In2S3 (space group I41/amd) by HSE06 → ΔHf -0.68 eV/atom [experiment: formation enthalpy = -356 kJ/mol]
CsNaGa2Sb7As (space group Pmn21, #31) by r2SCAN+rVV10 → ΔHf -0.28 eV/atom
NaGaAlSnAs3 (space group R3m, #160) by r²SCAN → ΔHf -0.46 eV/atom
Ir2Pt6BeSi3 (space group P-4m2, #115) by r²SCAN → ΔHf -0.73 eV/atom